First-principles data

DFT (r2SCAN) gives hexagonal Ge<sub>2</sub>Nb (space group P6<sub>4</sub>22, No. 181) (remark: without LO-TO splitting) a maximum zone-center phonon frequency (no LO-TO splitting) of 260 cm⁻¹.
DFT (r2SCAN) predicts that monoclinic INaO<sub>6</sub>Pb<sub>2</sub> (space group P2<sub>1</sub>/c, No. 14) (remark: without LO-TO splitting) has a maximum zone-center phonon frequency (no LO-TO splitting) of 705 cm⁻¹.
DFT (r2SCAN) predicts that orthorhombic Ca<sub>2</sub>F<sub>6</sub>Pd (space group Cmce, No. 64) (remark: without LO-TO splitting) has a maximum zone-center phonon frequency (no LO-TO splitting) of 538 cm⁻¹.
DFT (r2SCAN) predicts that BaCaAl4O8 (space group Imm2) (remark: without LO-TO splitting) has a maximum zone-center phonon frequency (no LO-TO splitting) of 898 cm⁻¹.
r²SCAN+rVV10 predicts that orthorhombic CuMnTe<sub>3</sub>Y (space group Cmcm, No. 63) (remark: without LO-TO splitting) has a maximum zone-center phonon frequency (no LO-TO splitting) of 199 cm⁻¹.
DFT (r2SCAN) predicts that orthorhombic MnN<sub>2</sub>Si (space group Pna2<sub>1</sub>, No. 33) (remark: without LO-TO splitting) has a maximum zone-center phonon frequency (no LO-TO splitting) of 945 cm⁻¹.
DFT (r2SCAN) predicts that trigonal F<sub>6</sub>S<sub>2</sub>SnZn<sub>3</sub> (space group P-3m1, No. 164) (remark: has imaginary modes; without LO-TO splitting) has a maximum zone-center phonon frequency (no LO-TO splitting) of 539 cm⁻¹.
DFT (r2SCAN) predicts that tetragonal Ba<sub>3</sub>O<sub>5</sub>Sc<sub>2</sub>Se (space group P4/mmm, No. 123) (remark: without LO-TO splitting) has a maximum zone-center phonon frequency (no LO-TO splitting) of 717 cm⁻¹.